Computed values

Ru2Bi5O12 (C2/m, #12), j: 0.9, double counting: following, bands: r2scan, kelvin: 600 by r2SCAN+DMFT at 600 K with J = 0.9 eV (remark: sensitive to the assumed scattering) → S²σ (paramagnetic, DMFT, T = 600 K) 0.6 μW/(cm K²)